Calculated properties

H8K2SrZn2 [No. 166] was studied in r2SCAN + SOC, where its spin splitting of the valence band equals 0.00 meV, its valence-band spin-splitting coefficient α equals 0.00 eV Å, its SOC-induced conduction-band spin splitting equals 0.00 meV and its linear spin-splitting coefficient of the conduction band equals 0.00 eV Å.
Ba4Ce3O10 [No. 139] was studied in r2SCAN + SOC, where its spin splitting of the valence band equals 0.00 meV, its valence-band spin-splitting coefficient α equals 0.00 eV Å, its SOC-induced conduction-band spin splitting equals 0.00 meV and its linear spin-splitting coefficient of the conduction band equals 0.00 eV Å.